Computed values

Task: estimate the HSE12s result for Mg substituting for Zn (next to 8 Ca) in Ca6AuZn5 (C2/m) (1 in 15).
Answer: DOS near EF (about ±0.4 eV) 0.567 states/eV per atom

Task: estimate the TM result for Sc5Hf3N8 (R-3m).
Answer: DOS near EF (about ±0.4 eV) 0.192 states/eV per atom

Task: estimate the LAK result for a neutral vacant chromium site (VCr) in rhombohedral niobium chromium silicide Nb2Cr3Si (R-3m, rhombohedral) (24-atom cell).
Answer: DOS near EF (about ±0.4 eV) 0.683 states/eV per atom

Task: estimate the DFT (r2SCAN) result for silver at the magnesium position (AgMg) in cubic magnesium arsenide Mg4As3 (I-43d, cubic) (1 in 16).
Answer: DOS near EF (about ±0.4 eV) 0.080 states/eV per atom